Computed values

Yb₂Zn₃Ge₃(100) surface in C2/m, terminated by YbZn over Zn by r2SCAN meta-GGA → E_vac − EF 4.05 eV